Mo (110), bare, bis(cyclopentadienyl)dihydridomolybdenum adsorbed on a full inhibitor layer of acetic acid (bound by AcOH → C2H3O* + O* + ½ H2; 3.9 per nm²), 1.54 nm² surface unit cell, gas-phase pressure of 10 Pa by transition-state theory on optB88-vdW//r2SCAN+rVV10 (remark: not checked against measurements; with estimated vibrations) -> log10 of the equilibrium fractional coverage by the intact molecule at 250 °C, ignoring reactions -4.7
Cu2O(100) with 5.6 bridging OH per nm² (a model of copper's native oxide), carrying the product of MoCp2H2 → MoH(C5H5)2* + H*, H2 adsorbed, 1.43 nm² surface unit cell by transition-state theory on optB88-vdW//r2SCAN+rVV10 (remark: not checked against measurements) -> Arrhenius activation energy Ea,des for desorption of the intact molecule, T = 250 °C 0.02 eV, log10 of the molecular desorption rate constant in s⁻¹ at 150 °C 12.1, log10 of the molecular desorption rate constant in s⁻¹ at 250 °C 12.2, log10 of the molecular desorption rate constant in s⁻¹ at 350 °C 12.2, log10 of the molecular desorption rate constant in s⁻¹ at 450 °C 12.2